First-principles data

a free-standing (111) film of 6 cation layers cut from polar orthorhombic (Pca21) HfO2, polar axis c, with 1 × (OH⁻ added on the positive face and H⁺ added on the negative face) per 45 Å² cell by one-shot HSE06 on r2SCAN+rVV10 orbitals and geometries (remark: not checked against measurements) -> specific surface energy (mean of both faces, relative to the crystal and free H2O at 0 K) 1.0 J/m², relative energy (references: bulk monoclinic P21/c and free H₂O, 0 K) 298.9 meV per cation, parent bulk phase energy with the monoclinic (P21/c) bulk set to zero 71.9 meV per cation, E_ads per charge pair put on the faces of the bare film by taking up H₂O (negative if favourable) -2.344 eV
free-standing (001) slab of tetragonal (P42/nmc) Hf₀.₅Zr₀.₅O₂ with 6 cation layers, Miller indices referred to a 3.6 × 3.6 × 5.2 Å cell, alternating Hf and Zr planes, under +1.5% biaxial strain, clean surfaces by one-shot HSE06 on r2SCAN+rVV10 orbitals and geometries (remark: not checked against measurements; it may have no barrier to the lower form; only metastable) -> specific surface energy (mean of both faces, relative to the equally strained crystal) 1.2 J/m², E − E_bulk(monoclinic P21/c, unstrained) 481.0 meV per cation